## wurtzite GaN (P6₃mc, no. 186), iron atom occupying a gallium lattice site complexed with a germanium atom occupying a gallium lattice site (FeGa–GeGa), charge 0, spin 2, about C1 symmetry, nucleus: Ga with 4 N at 1.90 to 2.00 Å, 3.17 Å from the atom with the most spin
r2SCAN on HSE06 geometries results
remark: the isotropic part lacks core polarization; in a test radical the isotropic part was over 25% off the all-electron value
gallium-69 contact hyperfine constant: 9.77 MHz
dipolar hyperfine coupling T(⁶⁹Ga) (A∥ = A_iso + 2T): 0.55 MHz